First-principles data

According to ωB97X-D3(BJ), the product complex of the gas-phase protolysis Hf(N(CH3)2)4 + CH3CH(CH3)OH → Hf(CH3CH(CH3)O)(N(CH3)2)3 + HN(CH3)2 (calculated as a singlet) has a Hf–N separation for the bond that undergoes scission in the reaction of 2.49 Å, a MBO of the Hf–N bond that breaks in the reaction of 0.29, a H–O separation for the bond that undergoes scission in the reaction of 2.82 Å, a MBO of the H–O bond that breaks in the reaction of 0.00, a Hf-O bond distance (bond that forms during the reaction) of 1.99 Å and a Mayer bond order for the hafnium–oxygen bond established in the course of the reaction of 0.96. According to B3LYP-D4/C-PCM, TS2, aqueous H$_{3}$PO$_{4}$ attack cleaving Hf-N in the cluster Hf(OH)$_{3}$-NHHf(OH)$_{3}$ (oxidized surface of a nitride of Hf) (3 further explicit waters, etchant at 1 mol/L, a path on which the metal first binds the new group; at this point: Hf-O forms) has a Hf(central)–N(leaving) bond length of 2.253 Å, a modulus of the imaginary frequency ω$_{i}$ of 95 1/cm, a forming Hf–O bond distance of 2.939 Å and an entering group–reaction centre–leaving group angle of 70 °.